Calculated properties

Compound	Space group	System	Theory	Remark	Result
As₄HgIn₄Se	R3m	Pd interstitial	r²SCAN+rVV10, against HSE06's band edges	-	donor ionization energy 0.04 eV; energy separation between the deepest defect level and the nearest band edge 0.04 eV
BiO₆Y₃	R-3	Pd on the Bi site	r²SCAN, against HSE06's band edges	-	donor ionization energy 2.68 eV; acceptor ionization energy 1.64 eV; energy separation between the deepest defect level and the nearest band edge 1.68 eV
C3H3O3N7	P-1	Sb on O's site	r²SCAN+rVV10, against HSE06's band edges	-	donor ionization energy 3.18 eV; acceptor ionization energy 3.77 eV; energy separation between the deepest defect level and the nearest band edge 1.07 eV
24R-SiC	R3m	Fe on Si's site	r²SCAN, against HSE06's band edges	-	donor ionization energy 1.60 eV; acceptor ionization energy 1.34 eV; energy separation between the deepest defect level and the nearest band edge 1.27 eV; peak emission energy E_em of the defect 1.06 eV; classical capture barrier height in the configuration coordinate diagram 1.01 eV
Cd₂OTe	I-42d	Cd interstitial	a hydrogen-like model (on r²SCAN's band mass)	a hydrogen-like estimate	donor ionization energy 0.01 eV; energy separation between the deepest defect level and the nearest band edge 0.02 eV
Cu₆S₈Se₄Sn₃Zn₃	Cm	Cu interstitial	a hydrogen-like model (on r²SCAN's band mass)	a hydrogen-like estimate	donor ionization energy 0.01 eV; energy separation between the deepest defect level and the nearest band edge 0.01 eV
wurtz-stannite Ag₂CdS₄Si	-	H interstitial	r²SCAN, against HSE06's band edges	-	donor ionization energy 0.69 eV; energy separation between the deepest defect level and the nearest band edge 0.69 eV; acceptor ionization energy 1.52 eV; defect formation energy of interstitial hydrogen in the +1 charge state for E_F at the top of the valence band 0.38 eV
bismuth oxysulphide	Pnnm	P on the Bi site	a hydrogen-like model (on r²SCAN's band mass)	a hydrogen-like estimate	donor ionization energy 0.00 eV
Al₂CTe	I-42d	Ag interstitial	a hydrogen-like model (on r²SCAN's band mass)	a hydrogen-like estimate	donor ionization energy 0.03 eV; energy separation between the deepest defect level and the nearest band edge 0.03 eV
Ge₆₄Pd	R-3m	Cu interstitial	a hydrogen-like model (on r²SCAN's band mass)	a hydrogen-like estimate	donor ionization energy 0.00 eV; energy separation between the deepest defect level and the nearest band edge 0.00 eV
ordered Sb₂Se₁.₅S₁.₅	Pmc2₁	Ti on the Sb site	r²SCAN+rVV10, against HSE06's band edges	-	donor ionization energy 0.33 eV; acceptor ionization energy 1.16 eV; energy separation between the deepest defect level and the nearest band edge 0.33 eV
CdCu₂GeS₃Se	Cm	Ni interstitial	r²SCAN, against HSE06's band edges	-	donor ionization energy 0.96 eV; energy separation between the deepest defect level and the nearest band edge 0.45 eV